Simulation summary

Compound, Case, Theory, Remark, Result
3C-GaP, "(Cd_Ga–v_P) defect complex, ground-state structure at each charge state q", HSE06, the spin is unsure; not checked against measurements, "thermodynamic transition level ε(-1/-2) relative to the valence band maximum at a hydrostatic volumetric strain of -1.5% 1.637 eV; thermodynamic transition level ε(-1/-2) relative to the valence band maximum at a hydrostatic volumetric strain of +1.5% 1.660 eV; thermodynamic transition level -1/-2 above the valence band edge for -2% biaxial strain on (001), in the most stable defect orientation 1.366 eV; (-1/-2) charge transition level above the VBM at -1% strain under uniaxial stress along [110], most favorable defect orientation 1.523 eV; (-1/-2) charge transition level above the VBM at +1% strain under uniaxial stress along [110], most favorable defect orientation 1.611 eV"
cyclo[C(CHCH)CHCHCHCH]* ⟶ cyclo[C(CHC)CHCHCHCH]* + H* on Ni2Al3(10-11) with Al termination, -, rev-vdW-DF2, not checked against measurements, "reaction energy E_rxn, non-interacting separate adsorbates -0.20 eV"